BaNi2Cu3 in Cmcm by DFT (r2SCAN) -> volume 16 Å³ per atom